DFT results

According to SevenNet-0 (machine-learned potential), cubic Laves phase TiCo$_2$ has a min. optical phonon freq. at Γ (imag. as negative) of 75.13 cm-1.
At the DFT-r2SCAN level, Rb$_2$Te$_5$ [C2/m, monoclinic] (remark: without LO-TO splitting) shows a highest phonon wavenumber at q = 0 (without LO–TO splitting) of 167 cm-1.